ZrPd12Bi3 (space group P4/mmm), neutral Pd monovacancy (site 1 of 5), 32-atom cell, from the pure elements
functional: HSE06
remark: doubtful: it includes the strain energy of another functional's geometry
formation enthalpy: 2.33 eV

ScAuIn (space group P-62m), (10-10)-oriented surface, 11.0 Å film
functional: HSE06
work function Φ: 4.45 eV

SrMg2O3 (space group Immm), (100)-oriented surface, 10.0 Å film
functional: HSE06
γ_surf: 1.38 J/m²

magnesium diboride (MgB2), film, in (10-11) orientation,, about 11 Å thick, with Al for the outermost Mg
functional: r²SCAN
work function Φ: 4.35 eV

Hf6ZrC3N4 (space group C2/m)
functional: optB88-vdW
near-Fermi-level density of states (DOS, window half-width ≈ 0.4 eV): 0.205 states/eV per atom

Mg3Y3RhPd2 (space group P31m), neutral Pd monovacancy, 27-atom cell, from the pure elements
functional: r²SCAN
formation enthalpy: 2.37 eV

elemental iron (Fe) (space group Fm-3m)
functional: r²SCAN
remark: doubtful
total magnetization of the cell: 70.57 μ_B

Ti2GaC MAX phase (space group P6_3/mmc), Pt atom occupying a Ti lattice site, 1 in 16
functional: r²SCAN
near-Fermi-level density of states (DOS, window half-width ≈ 0.4 eV): 0.435 states/eV per atom

WAl4 (space group Cm)
functional: PBEsol
near-Fermi-level density of states (DOS, window half-width ≈ 0.4 eV): 0.337 states/eV per atom

Ni4ZnO5 (space group C2/m)
functional: PBEsol
remark: not the ground state
mean atomic volume: 9.0 Å³ per atom

Cu2Al3 (space group P-3m1), Na atom occupying an Al lattice site (11-fold site), 1 in 27
functional: r2SCAN+SOC
near-Fermi-level density of states (DOS, window half-width ≈ 0.4 eV): 0.233 states/eV per atom

K2MgC2O6 (space group R-3m), Ag atom occupying a Mg lattice site, 1 in 4
functional: PBEsol+SOC
remark: doubtful: the moment doesn't fit the electron count, so bands are partly filled on this k-mesh
total magnetization of the cell: 0.724 μ_B
largest local magnetic moment (spin contribution): 0.276 μ_B
maximum absolute local orbital moment: 0.150 μ_B

lithium iodide (LiI) (space group Fm-3m), (110)-oriented surface, 6.3 Å film
functional: LDA
remark: doubtful: it includes the strain energy of another functional's geometry
γ_surf: 0.33 J/m²

LaNb2Al4 (space group I4/mmm), vanadium atom occupying a Nb lattice site, 1 in 8
functional: r2SCAN+SOC
substitution energy E_sub: 0.47 eV

Ga3N2P (space group Cm)
functional: PBEsol
computed electronic gap between occupied and empty levels: 0.116 eV

YPd4Au3 (space group Pmma), Pt atom occupying an Au lattice site (site 2 of 3), 1 in 12
functional: r²SCAN
substitution energy E_sub: 0.01 eV